Calculated properties

r2SCAN+SOC gives a neutral La-on-Cu antisite (LaCu) in CuLa$_{4}$Zn (P4/mmm) (24 atoms per supercell, pure elements as reference) (remark: doubtful: it includes the strain energy of another functional's geometry) a formation enthalpy of 0.60 eV.

DFT-LDA gives a neutral O vacancy (5-fold site) in Mg6GaO8 (Fm-3m) (30-atom cell, from the pure elements) (remark: doubtful: it includes the strain energy of another functional's geometry) a formation enthalpy of 1.10 eV.